DFT results

| Formula | Symmetry | System | Theory | Result |
|---|---|---|---|---|
| In$_{5}$AlP$_{4}$Sb$_{2}$ | No. 156 | +1.5% strain applied along the [1-100] axis | GAM | E$_{strained}$ − E$_{unstrained}$ 1.102 meV per atom; uniaxial stress (+ tensile, − compressive) 0.945 GPa |
| HfSiO4 | I41/amd | +2% biaxial strain in the (100) plane, other dimensions held | DFT-PBEsol | E$_{strained}$ − E$_{unstrained}$ 15.40 meV per atom; avg. in-plane stress (+ = tension) 10.91 GPa |
| Ge2Si | I-4m2 | +3% shear strain between [001] and [110] | DFT-PBEsol | E$_{strained}$ − E$_{unstrained}$ 4.055 meV per atom; shear stress σ$_{s}$ 1.994 GPa |
| BaAl2O4 | P6322 | +3% uniaxial strain along [0001], other dimensions held | DFT-PBEsol | E$_{strained}$ − E$_{unstrained}$ 8.153 meV per atom; uniaxial stress (+ tensile, − compressive) 6.070 GPa |
| CsHF | C2/m | +0.75% uniaxial strain along [100] | DFT-PBEsol | E$_{strained}$ − E$_{unstrained}$ 0.154 meV per atom; uniaxial stress (+ tensile, − compressive) 0.269 GPa |
| hexagonal diamond Si | - | ε$_{biax}$ = +1% in the (11-20) plane | DFT-PBEsol | E$_{strained}$ − E$_{unstrained}$ 2.640 meV per atom; avg. in-plane stress (+ = tension) 2.088 GPa |
| wurtzite-kesterite Ag$_{2}$ZnSiS$_{4}$ | - | -1% strain applied along the [001] axis | r2SCAN+D3(BJ) | E$_{strained}$ − E$_{unstrained}$ 0.330 meV per atom; uniaxial stress (+ tensile, − compressive) -0.505 GPa |
| Al$_{4}$CO$_{4}$ | No. 36 | +0.75% strain applied along the [001] axis | CHGNet 0.3.0 (machine-learned potential) | E$_{strained}$ − E$_{unstrained}$ 0.191 meV per atom; uniaxial stress (+ tensile, − compressive) 0.636 GPa |
| InAl$_{3}$P$_{2}$As$_{2}$ | No. 38 | [100] axis strained by +3.6%, remaining dimensions unchanged | DFT-r2SCAN | E$_{strained}$ − E$_{unstrained}$ 12.59 meV per atom; uniaxial stress (+ tensile, − compressive) 4.774 GPa |
| Hf$_{2}$TaSe$_{3}$Te$_{3}$ | No. 156 | under biaxial strain of -4.5% in the (0001) plane, other dimensions fixed | HSE06+D3(BJ) | E$_{strained}$ − E$_{unstrained}$ 46.72 meV per atom; avg. in-plane stress (+ = tension) -7.234 GPa |
| Cs$_{3}$K$_{2}$AuSb$_{2}$ | No. 166 | ε$_{biax}$ = +2.4% in the (0001) plane | r2SCAN+D3(BJ) | E$_{strained}$ − E$_{unstrained}$ 6.071 meV per atom; avg. in-plane stress (+ = tension) 0.956 GPa |
| SiC | No. 65 | ε$_{biax}$ = -0.8% in the (001) plane | rev-vdW-DF2 | E$_{strained}$ − E$_{unstrained}$ 1.680 meV per atom; avg. in-plane stress (+ = tension) -2.273 GPa |
| Sc$_{2}$InAlN$_{4}$ | No. 166 | +1% strain applied along the [0001] axis | DFT-PBEsol | E$_{strained}$ − E$_{unstrained}$ 1.268 meV per atom; uniaxial stress (+ tensile, − compressive) 3.853 GPa |
| AgCu$_{5}$ | No. 123 | -0.75% strain applied along the [110] axis | PET-OMAD-S (machine-learned potential) | E$_{strained}$ − E$_{unstrained}$ 0.184 meV per atom; uniaxial stress (+ tensile, − compressive) -0.647 GPa |
| Cs$_{3}$TlF$_{4}$ | No. 160 | under biaxial strain of +2% in the (0001) plane, other dimensions fixed | PET-MAD-S 1.6 (machine-learned potential) | E$_{strained}$ − E$_{unstrained}$ 3.157 meV per atom; avg. in-plane stress (+ = tension) 0.918 GPa |
| AuAg$_{3}$ | No. 139 | ε$_{biax}$ = -2% in the (001) plane | EAM (force field) | E$_{strained}$ − E$_{unstrained}$ 4.458 meV per atom; avg. in-plane stress (+ = tension) -2.254 GPa |
| SnGe3SeTe3 | Pm | -0.5% biaxial strain in the (001) plane | r2SCAN+rVV10 | E$_{strained}$ − E$_{unstrained}$ 0.348 meV per atom; avg. in-plane stress (+ = tension) -0.396 GPa |
| CdBe4S2Se3 | Imm2 | +3% uniaxial strain along [010], other dimensions held | SCAN+rVV10 | E$_{strained}$ − E$_{unstrained}$ 6.644 meV per atom; uniaxial stress (+ tensile, − compressive) 4.017 GPa |
| InGa$_{3}$N$_{4}$ | No. 115 | +2.25% strain applied along the [100] axis | PET-OMat-S+D3(BJ) (machine-learned potential) | E$_{strained}$ − E$_{unstrained}$ 4.502 meV per atom; uniaxial stress (+ tensile, − compressive) 5.010 GPa |
| Zr$_{2}$Ir | No. 140 | shear strain of +4.5% between the [100] and [001] directions | PET-OMat-S (machine-learned potential) | E$_{strained}$ − E$_{unstrained}$ 5.320 meV per atom; shear stress σ$_{s}$ 1.909 GPa |
| Y4Te3S4 | C2/m | +1.2% shear strain between [100] and [010] | PET-MAD-S 1.6 (machine-learned potential) | E$_{strained}$ − E$_{unstrained}$ 0.300 meV per atom; shear stress σ$_{s}$ 0.284 GPa |
| Zn2STe | P3m1 | +3% uniaxial strain along [11-20], other dimensions held | MACE-MPA-0 (machine-learned potential) | E$_{strained}$ − E$_{unstrained}$ 4.855 meV per atom; uniaxial stress (+ tensile, − compressive) 2.039 GPa |
| PdNiGe | No. 129 | ε$_{biax}$ = -0.75% in the (110) plane | PET-OMAD-S (machine-learned potential) | E$_{strained}$ − E$_{unstrained}$ 1.517 meV per atom; avg. in-plane stress (+ = tension) -2.438 GPa |
| Sb$_{4}$AlNAs$_{4}$ | No. 82 | [110] axis strained by +1%, remaining dimensions unchanged | DFT-HSE06 | E$_{strained}$ − E$_{unstrained}$ 0.473 meV per atom; uniaxial stress (+ tensile, − compressive) 0.620 GPa |